Simulation summary

Task: estimate the HSE result for the (110) surface of Ti4Ta4W3 (space group C2/m) (8.9 Å film) (remark: doubtful: it includes the strain energy of another functional's geometry).
Answer: surface formation energy 2.80 J/m2

Task: estimate the GGA-PBEsol result for the (100) face of alpha-vanadium(V) oxide (d_slab = 5.3 Å).
Answer: surface formation energy 0.32 J/m2

Task: estimate the MS-B86bl result for the (10-10) face of Hg2U (space group P6/mmm) (d_slab = 8.8 Å) (remark: doubtful: it includes the strain energy of another functional's geometry).
Answer: surface formation energy 0.95 J/m2

Task: estimate the r²SCAN result for the (001) face of Co4MgGe6 (space group I-42m) (d_slab = 8.6 Å).
Answer: surface formation energy 1.47 J/m2

Q: What does TM give for the (001) face of GaNb (space group I41/amd) (d_slab = 19.7 Å) (remark: doubtful: it includes the strain energy of another functional's geometry)?
A: The surface formation energy is 2.67 J/m2.

Task: estimate the DFT-LDA result for the (010) face of AlAu4Pd (space group Amm2) (d_slab = 4.0 Å) (remark: doubtful: it includes the strain energy of another functional's geometry).
Answer: surface formation energy 1.77 J/m2

Q: What does HSE give for the (11-20) face of Al3CuY2 (space group P3m1) (d_slab = 4.4 Å) (remark: doubtful: it includes the strain energy of another functional's geometry)?
A: The surface formation energy is 1.40 J/m2.

Q: What does GGA-PBEsol give for the (10-11) face of Al2ZnLa4 (space group R-3m) (d_slab = 4.5 Å)?
A: The surface formation energy is 1.04 J/m2.